Calculations on one oxygen atom introduced into the amorphous Ir45Ta55 structure (in one cell, at the highest saddle of the easiest endless path, with nearby atoms Ta 1.96, Ta 2.00, Ta 2.01, Ir 2.19 Å away, without zero-point energy) with DFT (r2SCAN) (remark: not checked against measurements; the glass itself settled at a site, which makes this unsure; a most stable site has a host atom moved to another place, and a lower one may have been missed; for H in metallic glasses such barriers are mostly above the measured ones; a learned potential made the glass) yield a diffusion energy barrier of 2.72 eV.